Simulation summary

Task: estimate the r2SCAN result for Sc2Ir5ZnSi2 in P4/mbm.
Answer: formation energy -0.90 eV per atom

Task: estimate the r2SCAN result for BaMgInGe2 in I-4m2.
Answer: permittivity at 633 nm (ε1) 10 and permittivity at 633 nm (ε2) 19